Computed values

Formula; Space group; Case; Functional; Result
orthorhombic Zn3S2Se; C222, No. 21; +2.4% strain along [010], no Poisson relaxation; PBE; "mean distance to the nearest neighbour 2.430 Å; shortest distance from S to its first shell of neighbours 2.407 Å; longest distance from S to its first shell of neighbours 2.441 Å"
VSn2PtS8; -; sheet, -0.8% biaxial strain in its plane; LDA; "mean distance to the nearest neighbour 2.367 Å; height between the outermost atoms 2.971 Å; shortest distance from Pt to its first shell of neighbours 2.348 Å; longest distance from Pt to its first shell of neighbours 2.364 Å"